- CuAu5In2 (space group Pbam, orthorhombic): DFT (r2SCAN) electrons per atom (filled shells, Cu 3d) 9.8, band centre from the Fermi level (filled shells, Cu 3d) -2.55 eV, electrons per atom (filled shells, Au 5d) 9.7, band centre from the Fermi level (filled shells, Au 5d) -4.90 eV, electrons per atom (filled shells, In 5s) 1.3, band centre from the Fermi level (filled shells, In 5s) -6.34 eV
- SrRhF6 (space group R-3): DFT (r2SCAN) mean electron mass 40.00 electron masses
- LaAu3Al4 (space group P4/mmm, tetragonal): DFT (r2SCAN) states at the Fermi level 0.44 per eV per atom
- Pd5AgBi (space group P4/mmm, tetragonal): DFT (r2SCAN) electrons per atom (filled shells, Pd 4d) 9.4, band centre from the Fermi level (filled shells, Pd 4d) -2.36 eV, electrons per atom (filled shells, Ag 4d) 9.8, band centre from the Fermi level (filled shells, Ag 4d) -4.19 eV, electrons per atom (filled shells, Bi 6s) 1.7, band centre from the Fermi level (filled shells, Bi 6s) -11.44 eV
- KCoAu3(CN)6 (space group P312, trigonal): r²SCAN shifted to the HSE06 gap refractive index at 589 nm (across c) 1.95, refractive index at 589 nm (along c) 2.04
- KSn2VF8 (space group P-1): r²SCAN+U+rVV10 energy of formation -2.79 eV per atom
- Hf3NiP2 (space group Pnma, orthorhombic): DFT (r2SCAN) theoretical band gap with spin-orbit coupling 0.00 eV
- FrRa2Ni2F9 (space group R3m, rhombohedral): hybrid DFT (HSE06) theoretical band gap 6.29 eV